Simulation summary

Crystal	Symmetry	Theory	Total magnetization excluding the 4f moments of holmium [μB per formula unit]	μ0M excluding Ho 4f moments [T]
trigonal Cs2CeHoSe4	P-3m1	r2SCAN+rVV10	1	0.044